DFT results

Formula  Symmetry  Theory  Result
Au4Ti4C3  R-3m  r2SCAN meta-GGA  ρ 11.24 g/cm3; energy relative to competing phases -5 meV atom⁻¹; atomization energy per atom 5.70 eV atom⁻¹; total DOS at the Fermi energy 0.28 per eV per atom
Mg2OTe  Pmmn  r2SCAN meta-GGA  ρ 4.54 g/cm3; atomization energy per atom 4.00 eV atom⁻¹